First-principles data

DFT (r2SCAN) predicts that NaLiB2O3F2 (R32) has a density of 2.81 g/cm³, an energy above competing phases of 114 meV/atom and a cohesive energy of 5.51 eV/atom.